Computed values

the Ta-Pd compound Ta₃Pd₂ (I4/mmm, #139) (+1.5% biaxial strain in the (100) plane) was studied in EAM (force field), where its strain energy Es equals 2.962 meV atom⁻¹ and its average of the two in-plane principal stresses (tension taken as positive) equals 1.821 GPa.

Within SevenNet-0 (machine-learned potential), the Cr-Mn-Pt compound CrMnPt₆ (P4/mmm, #123) (-1% biaxial strain in the (110) plane) is found to have a strain energy Es of 2.020 meV atom⁻¹ and an average of the two in-plane principal stresses (tension taken as positive) of -2.078 GPa.

A15 V₃Co (+1% biaxial strain in the (110) plane) was studied in PET-OMat-S (machine-learned potential), where its strain energy Es equals 2.613 meV atom⁻¹ and its average of the two in-plane principal stresses (tension taken as positive) equals 3.297 GPa.

Within PET-OMat-S (machine-learned potential), the Nb-Co compound NbCo₂ (P6₃/mmc, #194) (-1.5% biaxial strain in the (10-10) plane) is found to have a strain energy Es of 6.917 meV atom⁻¹ and an average of the two in-plane principal stresses (tension taken as positive) of -6.034 GPa.

Within r2SCAN+D3(BJ), C₅H₅NTe₃ (P1̄, #2) (+2.4% biaxial strain in the (001) plane, other dimensions held) is found to have a strain energy Es of 1.267 meV atom⁻¹ and an average of the two in-plane principal stresses (tension taken as positive) of 0.457 GPa.

Within r2SCAN+D3(BJ), Te2PtS6 (C2/m) (+1.5% uniaxial strain along [010], other dimensions held) is found to have a strain energy Es of 2.011 meV atom⁻¹ and a σ (uniaxial, tension positive) of 1.879 GPa.

Pb3STe2 (Immm) (+1.5% biaxial strain in the (010) plane) was studied in PET-OMat-S (machine-learned potential), where its strain energy Es equals 4.882 meV atom⁻¹ and its average of the two in-plane principal stresses (tension taken as positive) equals 1.529 GPa.

Within DFT-r2SCAN, In₃PAsSb (Pm, #6) (-1.2% uniaxial strain along [100]) is found to have a strain energy Es of 0.956 meV atom⁻¹ and a σ (uniaxial, tension positive) of -0.860 GPa.

Within Stillinger-Weber (force field), cinnabar CdTe (P3121) (+4.5% shear strain between [11-20] and [1-100]) is found to have a strain energy Es of 1.571 meV atom⁻¹ and a shear stress σs of 0.329 GPa.

Within DFT-r2SCAN, Zr₄N₂O₅ (I4cm, #108) (+2% biaxial strain in the (110) plane) is found to have a strain energy Es of 11.55 meV atom⁻¹ and an average of the two in-plane principal stresses (tension taken as positive) of 7.538 GPa.

CdI2-type HfSe₂ (+1.5% uniaxial strain along [0001]) was studied in MACE-MPA-0+D3(BJ) (machine-learned potential), where its strain energy Es equals 0.534 meV atom⁻¹ and its σ (uniaxial, tension positive) equals 0.432 GPa.

Within MEAM (force field), the W-Ni compound WNi₃ (P6₃/mmc, #194) (+2.4% biaxial strain in the (11-20) plane) is found to have a strain energy Es of 18.66 meV atom⁻¹ and an average of the two in-plane principal stresses (tension taken as positive) of 10.86 GPa.

the gallium tantalum niobium oxide Ga₄TaNb₃O₁₆ (C2, #5) (-3.6% uniaxial strain along [001], other dimensions held) was studied in DFT-r2SCAN, where its strain energy Es equals 15.96 meV atom⁻¹ and its σ (uniaxial, tension positive) equals -13.28 GPa.

Mg₂Cd₃Se₃Te₂ (R3m, #160) (-4.5% biaxial strain in the (10-10) plane, other dimensions held) was studied in PET-MAD-S 1.6+D3(BJ) (machine-learned potential), where its strain energy Es equals 41.53 meV atom⁻¹ and its average of the two in-plane principal stresses (tension taken as positive) equals -5.409 GPa.

Within PET-MAD-S 1.6 (machine-learned potential), InGa3Sb2As2 (P3m1) (+3.6% uniaxial strain along [1-100], other dimensions held) is found to have a strain energy Es of 9.651 meV atom⁻¹ and a σ (uniaxial, tension positive) of 3.067 GPa.

Within DFT-r2SCAN, La2WO6 (Pmn21) (-2.25% biaxial strain in the (001) plane, other dimensions held) is found to have a strain energy Es of 14.96 meV atom⁻¹ and an average of the two in-plane principal stresses (tension taken as positive) of -7.364 GPa.

the scandium telluride ScTe (P6₃/mmc, #194) (+0.75% biaxial strain in the (10-10) plane) was studied in HISS, where its strain energy Es equals 1.017 meV atom⁻¹ and its average of the two in-plane principal stresses (tension taken as positive) equals 0.867 GPa.

the Co-Pd-Ni-Cu compound CoPd₄Ni₂Cu (P4mm, #99) (+1% biaxial strain in the (001) plane) was studied in EAM (force field), where its strain energy Es equals 0.849 meV atom⁻¹ and its average of the two in-plane principal stresses (tension taken as positive) equals 1.002 GPa.

HfTiZr4Si4 (P4/m) (+2% biaxial strain in the (001) plane, other dimensions held) was studied in PET-OMat-S (machine-learned potential), where its strain energy Es equals 13.72 meV atom⁻¹ and its average of the two in-plane principal stresses (tension taken as positive) equals 5.706 GPa.

Within SevenNet-0 (machine-learned potential), Cd₃Hg₂S₃Te₂ (I4̄m2, #119) (+1.2% uniaxial strain along [001]) is found to have a strain energy Es of 0.295 meV atom⁻¹ and a σ (uniaxial, tension positive) of 0.266 GPa.

Sc₆SeTe₈ (P3m1, #156) (+1% biaxial strain in the (0001) plane) was studied in rev-vdW-DF2, where its strain energy Es equals 1.449 meV atom⁻¹ and its average of the two in-plane principal stresses (tension taken as positive) equals 0.838 GPa.

Within OFR2, hcp Al (P63/mmc) (-1.6% uniaxial strain along [0001]) (remark: doubtful: the k-mesh, or the interpolation on it, may be too coarse) is found to have a strain energy Es of 2.715 meV atom⁻¹ and a σ (uniaxial, tension positive) of -3.336 GPa.

Within DFT-PBEsol, Ga₂Al₂NP₃ (P3m1, #156) (+1.5% uniaxial strain along [0001]) is found to have a strain energy Es of 2.257 meV atom⁻¹ and a σ (uniaxial, tension positive) of 2.711 GPa.

AgAuZnSiS₄ (I4̄, #82) (+2% biaxial strain in the (001) plane) was studied in DFT-r2SCAN, where its strain energy Es equals 3.461 meV atom⁻¹ and its average of the two in-plane principal stresses (tension taken as positive) equals 1.347 GPa.